DFT results

1. substitutional Sn on one Si site 4.5 Å below the Si-terminated CoSi₂(111) surface: rev-vdW-DF2 perpendicular height of tin measured from the outermost atoms of the clean surface -4.47 angstrom, shift of Sn from its lattice site 0.07 angstrom, minimum Sn–Co interatomic distance 2.44 angstrom, minimum Sn–Si interatomic distance 2.75 angstrom, Bader charge on Sn 0.52 e, largest host-lattice atomic displacement u_max 0.23 angstrom
2. one tin atom incorporated on the silicon sublattice of CoSi at 4.4 Å below the Co/Si-terminated (100) face: rev-vdW-DF2 perpendicular height of tin measured from the outermost atoms of the clean surface -4.34 angstrom, shift of Sn from its lattice site 0.05 angstrom, minimum Sn–Co interatomic distance 2.45 angstrom, minimum Sn–Si interatomic distance 2.79 angstrom, Bader charge on Sn 0.51 e, largest host-lattice atomic displacement u_max 0.18 angstrom
3. substitutional Sn atom in the top layer of Pd(100): rev-vdW-DF2 perpendicular height of tin measured from the outermost atoms of the clean surface 0.14 angstrom, shift of Sn from its lattice site 0.14 angstrom, minimum Sn–Pd interatomic distance 2.77 angstrom, Bader charge on Sn 0.71 e, largest host-lattice atomic displacement u_max 0.04 angstrom
4. one Sn-for-Si substitution 4.4 Å deep in tetragonal MoSi₂(112) with Si termination: rev-vdW-DF2 perpendicular height of tin measured from the outermost atoms of the clean surface -4.27 angstrom, shift of Sn from its lattice site 0.09 angstrom, minimum Sn–Mo interatomic distance 2.67 angstrom, minimum Sn–Si interatomic distance 2.69 angstrom, Bader charge on Sn 0.21 e, largest host-lattice atomic displacement u_max 0.22 angstrom
5. Sn in place of one Rh atom 1.8 Å below the Rh(100) surface: rev-vdW-DF2 perpendicular height of tin measured from the outermost atoms of the clean surface -1.78 angstrom, shift of Sn from its lattice site 0.05 angstrom, minimum Sn–Rh interatomic distance 2.69 angstrom, Bader charge on Sn 0.91 e, largest host-lattice atomic displacement u_max 0.09 angstrom
6. substitutional Sn on one Si site 1.9 Å below the Si-terminated PtSi(011) surface, indexed with b < a < c: rev-vdW-DF2 (remark: metastable, as the impurity lies lower away from the site) perpendicular height of tin measured from the outermost atoms of the clean surface -1.91 angstrom, shift of Sn from its lattice site 0.07 angstrom, minimum Sn–Pt interatomic distance 2.61 angstrom, minimum Sn–Si interatomic distance 2.93 angstrom, Bader charge on Sn 0.82 e, largest host-lattice atomic displacement u_max 0.22 angstrom
7. Ru(10-10) with one Ru atom 3.0 Å below the surface replaced by Sn: rev-vdW-DF2 perpendicular height of tin measured from the outermost atoms of the clean surface -3.01 angstrom, shift of Sn from its lattice site 0.01 angstrom, minimum Sn–Ru interatomic distance 2.72 angstrom, Bader charge on Sn 0.65 e, largest host-lattice atomic displacement u_max 0.11 angstrom
8. substitutional Sn at a lattice site 0.7 Å below the stepped Mo(321) surface: rev-vdW-DF2 (remark: run without spin, though it may be magnetic) perpendicular height of tin measured from the outermost atoms of the clean surface -0.12 angstrom, shift of Sn from its lattice site 0.65 angstrom, minimum Sn–Mo interatomic distance 2.80 angstrom, Bader charge on Sn -0.14 e, largest host-lattice atomic displacement u_max 0.10 angstrom
9. Sn in place of one Si atom 2.1 Å below the Ru/Si-terminated CsCl-type RuSi(110) surface: rev-vdW-DF2 perpendicular height of tin measured from the outermost atoms of the clean surface -2.08 angstrom, shift of Sn from its lattice site 0.03 angstrom, minimum Sn–Ru interatomic distance 2.56 angstrom, minimum Sn–Si interatomic distance 2.96 angstrom, Bader charge on Sn 0.78 e, largest host-lattice atomic displacement u_max 0.16 angstrom
10. Sn in place of one Si atom in the top plane of the Si-terminated C54-TiSi2(111) surface, axes a < b < c: rev-vdW-DF2 (remark: the clean surface is partly reconstructed) perpendicular height of tin measured from the outermost atoms of the clean surface 0.54 angstrom, shift of Sn from its lattice site 0.57 angstrom, minimum Sn–Si interatomic distance 2.77 angstrom, minimum Sn–Ti interatomic distance 2.79 angstrom, Bader charge on Sn -0.11 e, largest host-lattice atomic displacement u_max 0.16 angstrom
11. one tin atom incorporated on the nickel sublattice of NiAl at 2.1 Å below the Al/Ni-terminated (110) face: rev-vdW-DF2 (remark: metastable, as a structure with a displaced host atom lies over 1 eV lower) perpendicular height of tin measured from the outermost atoms of the clean surface -1.83 angstrom, shift of Sn from its lattice site 0.31 angstrom, minimum Sn–Ni interatomic distance 2.63 angstrom, minimum Sn–Al interatomic distance 2.66 angstrom, Bader charge on Sn -0.81 e, largest host-lattice atomic displacement u_max 0.53 angstrom
12. Sn in place of one Si atom 0.5 Å below the Si-terminated tetragonal WSi2(112) surface: rev-vdW-DF2 perpendicular height of tin measured from the outermost atoms of the clean surface 0.02 angstrom, shift of Sn from its lattice site 0.54 angstrom, minimum Sn–Si interatomic distance 2.82 angstrom, minimum Sn–W interatomic distance 2.89 angstrom, Bader charge on Sn 0.15 e, largest host-lattice atomic displacement u_max 0.29 angstrom